Computed values

crystal & symmetry & system & theory & mean radial displacement of the defect's first coordination shell (positive outward) [Å] & maximum host-atom displacement [Å] \\
\hline
hexagonal K$_{3}$P (potassium phosphide) & P6$_{3}$/mmc, hexagonal & neutral missing potassium atom (9-fold site), cell size N$_{atoms}$ = 24 & LDA & -0.279 & 0.479 \\
rhombohedral Zr$_{3}$CN & R3c, rhombohedral & neutral carbon-on-nitrogen antisite defect, cell size N$_{atoms}$ = 30 & r2SCAN & 0.018 & 0.028 \\
C14 Mg$_{2}$Y & - & neutral magnesium-on-yttrium antisite defect, cell size N$_{atoms}$ = 36 & PBEsol & -0.004 & 0.047 \\
monoclinic Hg$_{2}$Zn$_{4}$S$_{5}$Se & Cm, monoclinic & neutral missing zinc atom (site 1 of 4), cell size N$_{atoms}$ = 36 & PBEsol & -0.213 & 0.300 \\
normal spinel cobalt gallate & - & neutral missing gallium atom, cell size N$_{atoms}$ = 28 & PBE & 0.183 & 0.215 \\
Ge5Si & P63mc & neutral Ge vacancy (site 5 of 5), 48-atom cell & PBE & -0.313 & 0.347 \\
sulvanite-type copper tantalum selenide & P-43m, cubic & neutral missing selenium atom, cell size N$_{atoms}$ = 32 & r2SCAN & -0.263 & 0.401 \\
In2Al3P2As3 & Cm & neutral Al-on-As antisite (next to 3 Al and 1 In), 30-atom cell & LDA & 0.065 & 0.090 \\